At the r2SCAN ΔSCF on r2SCAN+rVV10 geometries level, a surface Cu atom (bonded to 9 Cu, and to I of the adsorbate; level with the adsorbate-free surface's top heavy atom; one of 9 alike) beside reacted SbI3 (split into Sb (on Cu) and 3 × I (on Cu)) on bare Cu(111) surface (at a coverage of 1.14/nm²) (remark: its lab check passed, but had no case like this; other products may be lower) shows a core-level Cu 2p3/2 binding energy (from the Fermi level, calibrated to one measured line) of 932.70 eV, a core-level Cu 2p3/2 binding-energy shift (relative to the substrate's own line) of -0.10 eV, an initial-state part of the Cu 2p3/2 shift (relative to the substrate's own line) of -0.26 eV and a final-state (screening) part of the Cu 2p3/2 shift (relative to the substrate's own line) of 0.16 eV.